Calculated properties

r²SCAN with spin-orbit coupling gives Ag40BiSb7S32 (space group #8) a r2SCAN+SOC band gap of 0.95 eV.